Simulation summary

Compound & Symmetry & Functional & Result \\
\hline
monoclinic Cu$_2$ZnSiTe$_2$Se$_2$ & C2 & r2SCAN+rVV10 & density 5.62 g/cm³; energy above competing phases 35 meV/atom; cohesive energy 3.47 eV/atom \\
Sr2CdTeO6 & C2/m & r²SCAN & density 6.16 g/cm³; energy above competing phases 8 meV/atom; cohesive energy 4.56 eV/atom \\
hexagonal Er-Mn-Bi compound Er$_6$MnBi$_2$ & P$\bar{6}$2m & r²SCAN & density 9.82 g/cm³; states at Fermi level 0.38 per eV per atom \\
monoclinic nickel iridium telluride Ni$_3$IrTe$_8$ & C2/m & r2SCAN+rVV10 & density 8.28 g/cm³; energy above competing phases 5 meV/atom; cohesive energy 3.79 eV/atom; states at Fermi level 0.41 per eV per atom \\
monoclinic La-Rh-Pd compound La$_3$RhPd & P2$_1$/c & r²SCAN & density 7.30 g/cm³; energy above competing phases 28 meV/atom; cohesive energy 4.95 eV/atom; states at Fermi level 0.84 per eV per atom \\
Cu2HgSiTe2S2 & C2 & r²SCAN & density 6.02 g/cm³; energy above competing phases 77 meV/atom; cohesive energy 3.20 eV/atom \\
Pb3SnTe4 & P4/mmm & r2SCAN+rVV10 & density 7.73 g/cm³; energy above competing phases 5 meV/atom; cohesive energy 3.28 eV/atom \\
orthorhombic cobalt rhodium sulfide Co$_2$RhS$_4$ & Imma & r²SCAN & density 5.16 g/cm³; energy above competing phases 7 meV/atom; cohesive energy 4.39 eV/atom \\
tetragonal Re-Ni compound ReNi & P4/mmm & r²SCAN & density 16.17 g/cm³; energy above competing phases 176 meV/atom; cohesive energy 6.00 eV/atom; states at Fermi level 1.10 per eV per atom \\
tetragonal thallium vanadium fluoride Tl$_2$VF$_6$ & I4/mmm & r²SCAN & density 6.16 g/cm³; energy above competing phases 14 meV/atom; cohesive energy 4.24 eV/atom \\
SnP2Se6 & R3 & r²SCAN & density 4.36 g/cm³; energy above competing phases -46 meV/atom; cohesive energy 3.04 eV/atom \\
trigonal TeSe & P3$_1$21 & optB86b-vdW & density 5.93 g/cm³; energy above competing phases 5 meV/atom \\
Na3MoO4 & Pmn21 & r2SCAN+U+rVV10 & density 3.39 g/cm³; energy above competing phases 72 meV/atom \\
trigonal yttrium aluminum germanide YAl$_2$Ge$_2$ & P$\bar{3}$m1 & r²SCAN & density 4.62 g/cm³; cohesive energy 4.30 eV/atom; states at Fermi level 0.286 per eV per atom \\
ZrCoSi & Pnma & r²SCAN & density 6.68 g/cm³; energy above competing phases -37 meV/atom; cohesive energy 5.84 eV/atom; states at Fermi level 0.45 per eV per atom \\
rhombohedral InSbTe$_3$ & R3m & r2SCAN+rVV10 & density 6.40 g/cm³; energy above competing phases 15 meV/atom; cohesive energy 2.85 eV/atom \\